DFT results

When NbAlB4 (P6/mmm) is calculated with r2SCAN, the magnetic moment is 0.00 μ_B/atom.